| crystal | space group | case | theory | GGA-PBEsol atomic volume [Å^3/atom] | formation energy calculated with the PBEsol functional [eV atom⁻¹] |
|---|---|---|---|---|---|
| PtCs₈ | No. 87 | compare: mixture | DFT (PBEsol) | 84.21 | 0.059 |
| Ag₃Pt | No. 221 | compare: mixture | DFT (PBEsol) | 16.11 | 0.013 |
| Sc3SiB5 | R32 | compare: mixture | DFT (PBEsol) | 10.83 | -0.816 |
| Mo₃HfO₈ | No. 186 | compare: mixture | DFT (PBEsol) | 11.92 | -2.303 |
| AlInO₃ | No. 62 | compare: mixture | DFT (PBEsol) | 9.83 | -2.330 |